DFT results

Ge1 S2 Sc4 Sn1 (P2/c) (2 + 2 superlattice) was studied in DFT-PBEsol, where its mean Ge–neighbor distance (6 nearest neighbors) equals 2.784 Å and its mean Sn–neighbor distance (6 nearest neighbors) equals 2.879 Å. Within DFT-r2SCAN, Co1 Ge3 Ni1 Pd1 Pt3 Si3 (P1) (2 + 2 superlattice) is found to have a mean Ge–neighbor distance (6 nearest neighbors) of 2.561 Å.